First-principles data

Formula; System; Method; Remark; Binding energy of the Se 3d5/2 photoemission line (zero at the Fermi level, calibrated using one measured line) [eV]
bare cubic TaN(100), distorted; "Se atom (in HSe; bonded to H, and to 2 Ta of the surface) of reacted H2Se (split into HSe (on Ta) and H (on N)), coverage 0.65 per nm²"; PBEsol ΔSCF on r²SCAN+rVV10 geometries; "its lab check passed, but had no case like this; the thin slab distorts; the surface is metastable, as it has a lower form; the slab is probably too thin, so it may be 0.4 eV off; its calibration, in a metal, may not carry over; other products may be lower"; 54.55